According to PBEsol on HSE06 geometries, an oxygen divacancy in ZrSiO4 [I4_1/amd, #141] (charge -3, spin 1/2, about C1 symmetry, nucleus: Zr with 6 O at 2.20 to 2.68 Å and 1 Zr at 3.09 Å, with the most spin) (remark: not checked against measurements) has an e²qQ/h (⁹¹Zr) of 21.4 MHz.